formula, symmetry, case, functional, remark, result
hexagonal TaMoS4, "P-6m2, no. 187", -, r²SCAN+rVV10, -, C44 11.30 GPa
zinc-blende CdTe, F-43m, "(110) surface, 6.8 Å film", GGA-PBEsol, doubtful: it includes the strain energy of another functional's geometry, surface energy σ 0.30 J/m^2
PtNi2, P-3m1, "Al substituting for Ni, 12.5% Al", GGA-PBEsol, -, "length of lattice vector a 2.637 Å; c 6.186 Å; doped-site bond distance d_avg, averaged over the 12 nearest neighbours 2.589 Å; ΔV_atom/V_atom 1.141 %"
HfZr2TaS8, -, "Lu-for-Zr substitution (LuZr) (site 1 of 2) in a sheet, substitution level 1/4", PET-OMAD-S (machine-learned potential), -, ΔE_sub 0.08 eV